According to DFT-PBEsol, SrAu2In [R-3m, No. 166] has a min. optical phonon freq. at Γ (imag. as negative) of 50.75 cm-1, a phonon-limited basal-plane resistivity at room temperature of 12.89 μΩ-cm, a phonon-limited resistivity along the c axis at room temperature of 41.54 μΩ-cm, a λ of 0.630 and an electron mean free path at room temperature of 7.079 nm.
At the GFN1-xTB (tight binding) level, In4P3Sb [R3m, No. 160] (remark: without LO-TO splitting) shows an ω_max(Γ) of 337 cm-1.
At the DFT-PBEsol level, L21 MnPd2In (+1.5% biaxial strain in the (001) plane) (remark: without LO-TO splitting) shows an ω_max(Γ) of 192 cm-1.
According to DFT-r2SCAN, KNa2LaI6 [R3, No. 146] (+0.5% biaxial strain in the (0001) plane) (remark: without LO-TO splitting) has an ω_max(Γ) of 148 cm-1.
At the DFT-PBEsol level, Cu2CdGeS3Te [Cm, No. 8] shows a V/N of 21.3 Å^3/atom.
According to DFT-PBEsol, half-Heusler MgPdSb has a λ of 0.332 and an electron mean free path at room temperature of 11.87 nm.
At the PET-OMAD-S+D3(BJ) (machine-learned potential) level, rock-salt BaTe shows an average lattice thermal conductivity at room temperature of 9.007 W/mK and an isotopically pure lattice thermal conductivity κ_pure at room temperature, averaged over x, y and z of 9.192 W/mK.
According to rMS-RPBEl, NbMoCN [R3m, No. 160] (at 5 GPa) has a V/N of 10.6 Å^3/atom.